First-principles data

Formula  Symmetry  System  Method  Remark  Substitution energy [eV]
Pd₂Se₃S  #4  point defect I_S, substitution level 1/4  rev-vdW-DF2  -  0.74
CoAl2O4  Fd-3m  Mn substituting for Co, 1 in 4  PBEsol  doubtful  -1.32
Ru₂WNb₂Ta  #99  tantalum-site vanadium, substitution level 1/4  r2SCAN  -  0.31
Ga₃NPAs  #156  point defect Si_P, substitution level 1/4  PET-MAD-S 1.6 (machine-learned potential)  -  1.91
MoTaS₂Se₂  #156  point defect As_S (next to 3 Ta), substitution level 1/8  SevenNet-0 (machine-learned potential)  doubtful: it includes the strain energy of another functional's geometry  1.30
ε-InSe  #187  point defect I_Se (site 2 of 2), substitution level 1/16  LDA  doubtful: it includes the strain energy of another functional's geometry  0.62
In5AlAs6  P1  Sn substituting for In (site 2 of 5), 1 in 10  PBE  doubtful  0.63
Cu2CdGeTe4  C2  As substituting for Te (site 1 of 2), under +0.75% of biaxial strain in the (110) plane, 1 in 20  r²SCAN+rVV10  doubtful: it includes the strain energy of another functional's geometry  0.74
ZnMgGeO₄  #74  point defect Cu_Zn, substitution level 1/4  PBEsol  doubtful: it includes the strain energy of another functional's geometry  2.16
ZrSSe  #1  point defect Ga_Zr (next to 3 S and 3 Se), substitution level 1/12  r²SCAN+rVV10  doubtful: it includes the strain energy of another functional's geometry  4.67
Ti₂NCl  #187  point defect C_N, substitution level 1/9  LDA  doubtful: it includes the strain energy of another functional's geometry  2.86
Al3In  I4/mmm  Pb substituting for Al (site 2 of 2), 1 in 24  PBEsol  -  0.72